First-principles data

formula & space group & case & method & theoretical lowest direct band-gap energy E_dir [eV] \\
\hline
ordered Cd0.5Zn0.5O & P3m1 & -2.25% biaxial strain parallel to (0001) & HSE06+D3(BJ) & 1.079 \\
ordered Hf0.25Ti0.75O2 & P2/m & - & r2SCAN+rVV10 & 2.441 \\
monoclinic dirubidium molybdate & - & uniaxial strain ∥ [100]: +1.5% & DFT-PBEsol & 4.532 \\
Li2CdSiO4 & C2221 & ε = +1.5% along [001], all other strain components zero & HSE06@PBE & 4.432 \\